reduced-density amorphous InGaZnO4 (ρ = 5.53 g cm⁻³), O atom (bonded to 2 In and 1 Zn; 3.65 Å from the defect) at an O vacancy holding two H (charge 0; as two H on metals; the missing O was bonded to 1 In, 1 Ga and 1 Zn; nearest metals Zn at 2.6 Å, In at 2.6 Å, Ga at 2.7 Å, Zn at 2.9 Å and Zn at 3.2 Å)
functional: r2SCAN
remark: such values missed their lab check; a learned potential made the glass
C_Q (e²qQ/h) of ¹⁷O: 1.53 MHz
EFG tensor asymmetry: 0.63